Simulation summary

Within transition-state theory on HSE06-D3(BJ)//r2SCAN+rVV10, the reaction [C5H13O2Si]* + Mo(CO)6 → [C5H13O2Si]Mo(CO)5* + CO at a full inhibitor layer of trimethoxy(propyl)silane (bound by Si(nPr)(OMe)3 + H* → SiC5H13O2* + CH4O; 2.8 per nm²) on amorphous SiO2 film surface with an areal OH density of 4.1/nm² (1.45 nm² surface unit cell, gas-phase pressure of 10 Pa) (remark: not checked against measurements; one patch of a glass that a learned potential made; the slab has a lower form; with estimated vibrations) is found to have a Arrhenius activation energy of the reaction from the adsorbed state (250 °C) of 1.67 eV, a log10 of the rate constant of the reaction from the adsorbed state in s⁻¹ (250 °C) of -4.0, a log10 of the reverse rate constant in s⁻¹ (250 °C) of 9.4 and a log10 of the reaction probability per collision (250 °C) of -16.5.